Simulation summary

Compound  Space group  System  Theory  Remark  Result  lab value
VWN2  Imm2  -  SevenNet-0 (machine-learned potential)  -  formation energy -0.65 eV per atom  -
trigonal Ge2S5Sc2  P-3m1  atomically thin sheet, 1-layer slab  HSE06  -  theoretical smallest direct gap 1.492 eV  -
Ga2In6S5Se3  -  atomically thin sheet  LDA  doubtful: it includes the strain energy of another functional's geometry  energy of mixing from In3GaSe4 and In3GaS4 as such sheets -1.670 meV/atom  -
trigonal AlGa5N6  P31m  -  r2SCAN  -  lattice constant a 5.497 Å; lattice constant c 5.161 Å; density 5.651 g/cm³; mean distance to the nearest neighbour 1.923 Å; mean distance from Ga to its 4 nearest neighbours 1.952 Å  -
Ge2Bi2Te5  Cm  -  PET-OMAD-S (machine-learned potential)  -  highest zone-centre vibration of the computed cell 160.2 cm⁻¹  -
rhombohedral Pb4S2SnTe3  R-3m  -  PBEsol  -  shear modulus (Hill average) 28.94 GPa; Young's modulus (Hill average) 72.95 GPa; elastic constant C11 87.63 GPa; elastic constant C12 26.06 GPa; elastic constant C13 39.71 GPa  -
La2CuO4  Cmce  Ag substituting for Cu, 1 in 4  PET-OMat-S (machine-learned potential)  -  substitution energy 1.58 eV  -
tetragonal CuKMnS2  I-4m2  -  MACE-MPA-0 (machine-learned potential)  -  lowest optical phonon at the zone centre (negative if imaginary) 40.59 cm⁻¹  -
cubic iron disilicide(111) surface  Fm-3m  12.4 Å slab  RPBE  -  density of states within about 0.2 eV of the Fermi level 0.814 states/eV per atom; largest spin moment on one atom 0.000 μB  -
rhombohedral Bi2GeSe4  R3m  neutral Ge_i defect, supercell size: 28 atoms  LDA  -  theoretical gap between filled and empty levels 0.000 eV  -
epsilon-AuSn2  -  neutral V_Sn defect (site 1 of 2), Sn-rich environment, 24 atoms per supercell  LAK  doubtful: it includes the strain energy of another functional's geometry  formation energy -0.18 eV  -
monoclinic GeSi(010) surface  C2/c  d_slab = 11.8 Å, hydrogen termination  PBEsol  -  electron affinity 3.58 eV  -
Ga2AlAs3  P-4m2  neutral Al interstitial, 24-atom cell, from the pure elements  vdW-DF2  doubtful: it includes the strain energy of another functional's geometry  formation energy 3.87 eV  -
orthorhombic O4SiSn(010) surface  Cmmm  9.7 Å slab  r2SCAN  -  ionization potential 7.26 eV  -
chalcopyrite copper indium selenide(110) surface  I-42d  4.2 Å slab  PBE  -  electron affinity 4.06 eV  CuInSe2 (chalcopyrite, I-42d): electron affinity 4.6 eV (p-type)
c-boron monoarsenide  -  -  PBEsol  -  longitudinal speed of sound in a polycrystal 7.731 km/s; transverse speed of sound in a polycrystal 4.954 km/s; elastic Debye temperature 677.8 K  Debye temperature 800 K (zincblende)
monoclinic HfSe4Ta  P2/m  atomically thin sheet, 3-layer  vdW-DF-cx  -  density of states within about 0.2 eV of the Fermi level 0.385 states/eV per atom  -
orthorhombic GeNiPd(010) surface  Amm2  22.2 Å slab  PBE  -  mean distance to the nearest neighbour 2.411 Å; distance between the film's outermost nuclei 20.86 Å; shortest distance between two atoms 2.323 Å  -
orthorhombic Co2Ni3Si10  Immm  -  r2SCAN  -  density of states within about 0.4 eV of the Fermi level 0.145 states/eV per atom  -
monoclinic HfMoN2O2(110) surface  C2/m  11.2 Å slab  PBEsol  -  electron affinity 4.54 eV  -
tetragonal hafnium dioxide(100) surface  P42/nmc  7.1 Å slab  revPBE  -  ionization potential 5.60 eV  -
HfZrTiN3  Imm2  -  r2SCAN  -  density of states within about 0.2 eV of the Fermi level 0.372 states/eV per atom  -
monoclinic AgAuPt2  C2/m  -  EAM (force field)  -  shear modulus (Hill average) 46.21 GPa; Young's modulus (Hill average) 129.0 GPa; Poisson's ratio (Hill average) 0.396; longitudinal speed of sound in a polycrystal 3.806 km/s; transverse speed of sound in a polycrystal 1.580 km/s; elastic Debye temperature 213.1 K  -
rhombohedral Li2NbO6Ta  R-3  Mo_Nb defect, site fraction 1/4  PBE  -  theoretical widest gap near the Fermi level 2.180 eV; theoretical gap between filled and empty levels 0.000 eV  -